DFT results

At the r2SCAN level, interstitial B at the Σ9 (221)[11̄0] symmetric tilt grain boundary in CsCl-type RuAl (most energetically favourable site, 1 impurity atom per 0.80 nm²) shows a shortest B-Ru distance from the solute of 2.06 Å, a shortest B-Al distance from the solute of 2.22 Å, a Bader charge of the B solute of -0.61 e and a Voronoi volume of the B solute of 10.5 Å³.